First-principles data

Compound	Space group	System	Theory	Remark	Result
molybdenum diselenide	-	2D slab, in-plane uniaxial ε = -1.2%, ⊥ shortest lattice translation	PBEsol	without LO-TO splitting	highest phonon wavenumber at q = 0 (without LO–TO splitting) 357 cm-1
Cs<sub>3</sub>BiSbCl<sub>9</sub>	P3m1, No. 156	-	PBE	-	mass density 3.408 g/cm³; average distance from each atom to its closest neighbor 2.893 Å; lattice parameter a 7.850 Å; unit-cell edge length c 9.573 Å; mean radius of the first coordination shell around the chlorine site 2.712 Å
ordered PbS<sub>0.5</sub>Se<sub>0.5</sub>	R-3m, No. 166	-	PBE	-	V/N 28.5 Å^3/atom
MnRuPt<sub>2</sub>Ni<sub>4</sub>	Pmm2, No. 25	-	PBE	-	V/N 12.9 Å^3/atom
MgAl<sub>2</sub>SnO<sub>6</sub>	R32, No. 155	-	PBEsol	-	ΔH<sub>f</sub> -2.53 eV/atom
NaLaMoO<sub>5</sub>	P4/nmm, No. 129	3 GPa	vdW-DF-C09	-	V/N 14.3 Å^3/atom
lead tellurite	P2<sub>1</sub>/m, No. 11	-	r2SCANh	-	calculated bandgap energy 3.18 eV
Ni<sub>7</sub>AuIn<sub>4</sub>	P-6m2, No. 187	12 GPa	PBE	-	density of states within about 0.4 eV of the Fermi energy 0.621 states/eV per atom